Simulation summary

At the r2SCAN shifted to the HSE06 gap level, Na2Sr3NpO6 [C2/m] shows a RI (long-wavelength limit) of 1.81, an electronic contribution to the dielectric constant of 3.28, a 589 nm refractive index of 1.84, a birefringence in the long-wavelength limit of 0.041, an optical anisotropy Δn (589 nm) of 0.047 and an Abbe value of 39. At the r2SCAN level, Zr₂NbAg [P4/mmm] shows a minimum Zr–Nb interatomic distance of 2.93 angstrom and a minimum Zr–Ag interatomic distance of 3.02 angstrom. At the r2SCAN level, LuPaO₄ [P4/mmm] shows a ⟨V_Bader⟩(Lu) of 11.4 Å^3, a ⟨V_Bader⟩(Pa) of 14.8 Å^3 and a ⟨V_Bader⟩(O) of 12.3 Å^3. According to r2SCAN, VRh₂Pt [P4/mmm] has an imaginary part of the interband dielectric function at 3 eV of 23 and an imaginary part of the interband dielectric function at 5 eV of 5.8. At the r2SCAN+U level, LiCe₃(PO₄)₄ [P1] shows a number of 5d electrons per cerium atom in filled states of 1.3, a mean energy of the filled cerium 5d states measured from the valence band edge of -5.14 eV, a number of 4f electrons per cerium atom in filled states of 0.9, a mean energy of the filled cerium 4f states measured from the valence band edge of -1.85 eV, a number of 3p electrons per phosphorus atom in filled states of 1.0 and a mean energy of the filled phosphorus 3p states measured from the valence band edge of -6.45 eV. According to r2SCAN, Zn₂Ga₃Al₆ [R-3m] has a N_3d(EF) of Zn in states/(eV·Zn atom) of 0.014, a N_4s(EF) of Ga in states/(eV·Ga atom) of 0.12, a N_4p(EF) of Ga in states/(eV·Ga atom) of 0.22 and a N_3p(EF) of Al in states/(eV·Al atom) of 0.24. At the r2SCAN level, ZrVRu₂ [Fm-3m] shows an abs. cross section per particle volume (small sphere in water, 400–700 nm) of 8.1 μm²/μm³ and an abs. cross section per particle volume (small sphere in water, 700–1350 nm) of 3.2 μm²/μm³. At the r2SCAN+U level, Rb₈Co₃O₈ [C2/m] shows an electron effective mass along b of 22 mₑ. At the r2SCAN level, YIrPO [P4/nmm] shows a shear modulus μ of 60.2 GPa, a tensile modulus of 157 GPa, a Poisson's ratio σ of 0.30, a mass density of 8.73 g/cc, a bulk modulus B of 124 GPa and a universal anisotropy index (5G_V/GR + KV/KR − 6) of 1.7. According to r2SCAN, Sc₂SiSb [Cmcm] has a real part of the dielectric constant at a wavelength of 633 nm of 8.0 and an ε2 at 633 nm of 16. At the r2SCAN level, Y₅Pd₂Al₄ [Pbam] shows an imaginary part of the interband dielectric function at 3 eV of 14 and an imaginary part of the interband dielectric function at 5 eV of 6.9. At the r2SCAN+rVV10 level, Y₇C₂Bi₃ [Cmmm] shows a d ln M/d ln V of 3.14 and a bulk modulus B of 66.1 GPa.